compound & symmetry & system & theory & remark & net spin magnetic moment per cell [Bohr magnetons] & largest atomic spin magnetic moment [Bohr magnetons] \\
\hline
Al$_{5}$GaAs$_{3}$Sb$_{3}$ & #156 & sulfur incorporated on the arsenic sublattice (SAs) (next to 1 Al and 3 Ga), substitution level 1/12 & DFT-HSE06 & doubtful: the k-mesh, or the interpolation on it, may be too coarse & 0.500 & 0.036 \\
kesterite copper zinc germanium sulfide & - & scandium incorporated on the copper sublattice (ScCu) (site 1 of 2), substitution level 1/8 & DFT-PBEsol & doubtful & 0.372 & 0.092 \\